Compound & Symmetry & System & Functional & Result & experimental value \\
\hline
Ta2Pd & Fmmm & (100) surface, 12.7 Å film & DFT (r2SCAN) & electron work function 3.94 eV & - \\
(10$\bar{1}$0) AuCu$_2$Sn$_3$ surface & P$\bar{3}$m1, no. 164 & 7.3 Å film & HSE12s & calculated energy band gap 0.00 eV & - \\
Te & P3121 & (0001) surface, 6.0 Å film & PBEsol+D3(BJ) & ionization potential 5.88 eV & Te (P3121): ionisation energy = 4.9 eV (sum of gap and electron affinity) \\
Cs$_2$PdH$_4$ & P4$_2$/mnm, no. 136 & - & DFT (r2SCAN) & volume 24.5 Å3/atom & - \\
(010) gallium sesquioxide surface & Pbcn, no. 60 & 10.0 Å film & r2SCAN+D3(BJ)-ATM & ionization potential 6.94 eV & - \\
Ga7P4As3 & Cm & Hg substituting for Ga (site 7 of 7), 1 in 14 & DFT (r2SCAN) & substitutional energy 2.00 eV & - \\
Ni$_5$AuAgIn$_5$ & Cm, no. 8 & Cu incorporated on the Ni sublattice (Cu$_{\mathrm{Ni}}$) (site 1 of 3), 1 in 15 & hybrid DFT (HSE06) & substitutional energy 0.18 eV & - \\
(111) Cu3Au-type Pt$_3$Sn surface & - & 4.6 Å film & DFT (r2SCAN) & electron work function 5.12 eV & - \\
(0001) AlP$_3$ surface & R$\bar{3}$m, no. 166 & 9.1 Å film & DFT (LDA) & E$_{vac}$ − E$_{CBM}$ 5.29 eV & - \\
MnB$_2$TiO$_6$ & R$\bar{3}$, no. 148 & - & PBEsol+U & highest spin moment of any atom 4.625 Bohr magnetons & - \\
filled skutterudite YFe$_4$P$_{12}$ & - & Se incorporated on the P sublattice (Se$_{\mathrm{P}}$), 4.17% Se & DFT (LDA) & DOS near E$_F$ (about ±0.4 eV) 0.499 states/eV per atom & - \\
RuPdGa$_2$ & Cmmm, no. 65 & - & DFT (r2SCAN) & cell parameter a 4.325 Å; cell parameter along the b axis 4.326 Å; lattice parameter c 5.970 Å; volumetric mass density 10.31 g/cm3; average distance from each atom to its closest neighbor 2.604 Å; average distance from Ga to its 14 nearest neighbors 2.802 Å & - \\